{"formula": "triclinic SnGeSe2Te2", "sg": "P1", "xc": "GW (G0W0 from r2SCAN)", "calculated band gap [eV]": 1.15}
{"formula": "(001) orthorhombic Zr2Ti3C5 surface", "sg": "Immm", "case": "7.9 Å film", "xc": "SOGGA", "electronic DOS in a window of about ±0.2 eV centered on the Fermi energy [states/eV per atom]": 0.372}
{"formula": "cubic Ti4Ni3Ag5Al4", "sg": "P-43m", "xc": "r2SCAN meta-GGA", "volumetric mass density [g/cm^3]": 7.048, "average nearest-neighbor distance [Å]": 2.650, "unit cell dimension a [Å]": 6.207, "mean interatomic distance between silver and its 8 nearest neighbouring atoms [Å]": 2.702, "mean interatomic distance between nickel and its 8 nearest neighbouring atoms [Å]": 2.666}
{"formula": "trigonal WVS4", "sg": "P-3m1", "case": "As at the S position (As_S) (site 1 of 4), 1 in 24", "xc": "rVV10", "unit cell dimension a [Å]": 3.218, "length of lattice vector c [Å]": 24.50, "⟨d⟩ from the doped site to its 3 NNs [Å]": 2.550, "volume change per atom [%]": 0.379}
{"formula": "cubic TiAg2Al", "sg": "Fm-3m", "xc": "EAM (force field)", "volume per atom [Å3/atom]": 17.9}
{"formula": "trigonal Nb12Ga6B5C", "sg": "P-31m", "xc": "DFT (PBEsol)", "formation energy from the elements [eV atom⁻¹]": -0.54}
{"formula": "monoclinic Ga10Al6PSe13S2", "sg": "Pm", "case": "close pair", "xc": "r2SCAN+D3(BJ)", "minimum distance between the two phosphorus atoms [Å]": 3.744}
{"formula": "Zn2Mo3O8", "sg": "P63mc", "case": "W substituting for Zn (4-fold site), 1 in 4", "xc": "r2SCAN meta-GGA", "remark": "doubtful: a label or description may not fit the structure that was computed", "substitution energy [eV]": 2.44}